| crystal | space group | method | electronic density of states near the Fermi level (within about 0.2 eV) [states/eV per atom] | average Fermi velocity [10⁵ m/s] |
|---|---|---|---|---|
| Zr3Ge | Pm-3m | mBEEF | 1.019 | 3.756 |